Calculated properties

Calculations on monoclinic Mn3SnO8 (space group P2, #3) with r²SCAN+U yield an effective hole mass parallel to a of 1.8 m_e, a m_h* (∥ c) of 8.1 m_e and a hole effective mass along b of 10 m_e.
Calculations on Zr2Ni2AlSb (space group I-42d) with r²SCAN yield a Pugh's ratio B/G of 1.63, a v_l of 5.94 km/s, a shear wave velocity of 3.45 km/s, a mean sound velocity v_m of 3.83 km/s, a θ_D of 434 K and a minimum lattice thermal conductivity κ_min of 1.0 W/(m·K).